Computed values

GeSi5 in #44 (external pressure of 8 GPa) was studied in DFT (PBEsol), where its longest Ge–X distance (X = first-shell neighbor) equals 2.338 Å and its volumetric strain equals -7.297 %. Ir2Ni2SiGe3 in #6 ((001) plane strained biaxially by +3%) was studied in DFT (PBEsol), where its longest Ge–X distance (X = first-shell neighbor) equals 2.931 Å and its strain component in the direction normal to (001) equals -3.139 %. Within DFT (PBE), GeSi3 in #42 is found to have a longest Ge–X distance (X = first-shell neighbor) of 2.456 Å. Within DFT (r2SCAN), SnSi3Ge4 in #38 ((001) plane strained biaxially by +1.2%) is found to have a longest Ge–X distance (X = first-shell neighbor) of 2.593 Å and a strain component in the direction normal to (001) of -0.886 %. Within rev-vdW-DF2, Ge8SSe7 in Pm (+3% biaxial strain in the (001) plane) is found to have a longest Ge–X distance (X = first-shell neighbor) of 2.635 Å and a strain component in the direction normal to (001) of -1.206 %. Within DFT (PBE), Ti2SiGe in #47 ((001) plane strained biaxially by +0.5%) is found to have a longest Ge–X distance (X = first-shell neighbor) of 2.918 Å and a strain component in the direction normal to (001) of -0.790 %. Within DFT (PBEsol), hafnium titanium germanide (HfTiGe2) in #51 ((001) plane strained biaxially by +3.6%) is found to have a longest Ge–X distance (X = first-shell neighbor) of 2.971 Å and a strain component in the direction normal to (001) of -5.623 %. Within DFT (PBEsol), Ni4Si3Ge in #6 ((010) plane strained biaxially by -3.6%) is found to have a longest Ge–X distance (X = first-shell neighbor) of 2.740 Å and a strain component in the direction normal to (010) of 4.760 %. Within DFT (r2SCAN), Ge3Si3N8 in #6 ((001) plane strained biaxially by -0.8%) is found to have a longest Ge–X distance (X = first-shell neighbor) of 1.849 Å and a strain component in the direction normal to (001) of 0.600 %. Within DFT (PBEsol), CoNi3GeSi3 in #6 (external pressure of 1.5 GPa) is found to have a longest Ge–X distance (X = first-shell neighbor) of 2.650 Å and a volumetric strain of -0.798 %. Ge3Si5 in #35 (external pressure of 2 GPa) was studied in DFT (PBE), where its longest Ge–X distance (X = first-shell neighbor) equals 2.444 Å and its volumetric strain equals -2.387 %. Within rev-vdW-DF2, Ge4SSe3 in #6 ((001) plane strained biaxially by +1%) is found to have a longest Ge–X distance (X = first-shell neighbor) of 2.610 Å and a strain component in the direction normal to (001) of -0.413 %. Within DFT (PBE), Ge2HfSiN4O2 in #1 (under uniaxial strain of +1% in the [010] direction) is found to have a longest Ge–X distance (X = first-shell neighbor) of 1.890 Å and an average transverse strain of -0.305 %. platinum nickel germanide (PtNiGe2) in #31 ((001) plane strained biaxially by +1%) was studied in DFT (r2SCAN), where its longest Ge–X distance (X = first-shell neighbor) equals 2.597 Å and its strain component in the direction normal to (001) equals -1.160 %. SiGeN2O in #9 (under uniaxial strain of -2% in the [100] direction) was studied in DFT (PBE), where its longest Ge–X distance (X = first-shell neighbor) equals 1.845 Å and its average transverse strain equals 0.331 %. Within DFT (PBEsol), lanthanum palladium iron germanide (LaPdFeGe2) in #22 ((001) plane strained biaxially by -2.4%) is found to have a longest Ge–X distance (X = first-shell neighbor) of 2.622 Å and a strain component in the direction normal to (001) of 2.771 %. Mo2SiGe3 in #6 (external pressure of 10 GPa) was studied in DFT (r2SCAN), where its longest Ge–X distance (X = first-shell neighbor) equals 3.022 Å and its volumetric strain equals -4.864 %. Mg6SiSnGe in Imm2 (+1.6% biaxial strain in the (010) plane) was studied in DFT (PBE), where its longest Ge–X distance (X = first-shell neighbor) equals 2.838 Å and its strain component in the direction normal to (010) equals -0.808 %. Ni2GeSi in #31 (under uniaxial strain of +2% in the [100] direction) was studied in DFT (PBE), where its longest Ge–X distance (X = first-shell neighbor) equals 2.795 Å and its average transverse strain equals -0.752 %. SnGeSi2O8 in Imm2 was studied in DFT (r2SCAN), where its longest Ge–X distance (X = first-shell neighbor) equals 1.927 Å. Within DFT (PBEsol), SiGe in #8 (external pressure of 1 GPa) is found to have a longest Ge–X distance (X = first-shell neighbor) of 2.449 Å and a volumetric strain of -1.179 %. SnGeSi4 in #2 (under uniaxial strain of -1% in the [010] direction) was studied in DFT (PBEsol), where its longest Ge–X distance (X = first-shell neighbor) equals 2.632 Å and its average transverse strain equals 0.228 %. Within DFT (PBE), SnSi7Ge8 in #8 ((100) plane strained biaxially by -2.4%) is found to have a longest Ge–X distance (X = first-shell neighbor) of 2.629 Å and a strain component in the direction normal to (100) of 0.928 %. Pt4Ni4GeSi7 in #6 ((001) plane strained biaxially by -2.4%) was studied in DFT (PBE), where its longest Ge–X distance (X = first-shell neighbor) equals 2.681 Å and its strain component in the direction normal to (001) equals 1.928 %.